With PBEsol, we obtain for the neutral point defect Cd_i in K2CdAsH (P21/m) (30-site supercell, all Δμ = 0 relative to the elemental phases) (remark: doubtful: it relaxed to a cell whose proportions differ from the given one's by over 8%) a defect formation energy of 1.69 eV.
Calculations on the point defect Cl_B in PdNi2B (Cmcm) (1 of 6 replaced) with r2SCAN yield a density of states within about 0.4 eV of the Fermi energy of 0.769 states/eV per atom.
Calculations on Sb substituting for V in VRh3 (Pm-3m) (1 in 8) with r2SCAN yield an energy of substitution of 0.58 eV.
With r2SCAN, we obtain for CuAlGe(110) (F-43m) (8.1 Å thick film) a surface energy γ of 1.01 J/m^2.
With r2SCAN+D3(BJ), we obtain for the point defect Te_Se (site 3 of 3) in TiMo3S5Se3 (P3m1) (1 of 9 replaced) a density of states within about 0.4 eV of the Fermi energy of 0.141 states/eV per atom.
With HSE06, we obtain for V13Mo3 (Amm2) a density of states within about 0.4 eV of the Fermi energy of 1.061 states/eV per atom.
With r2SCAN, we obtain for CrRh7 (Fm-3m) a unit cell dimension a of 7.589 Å.
With SevenNet-l3i5 (machine-learned potential), we obtain for the (10-10) surface of YbAuSb (P63mc) (12.1 Å film) a surface energy γ of 0.65 J/m^2.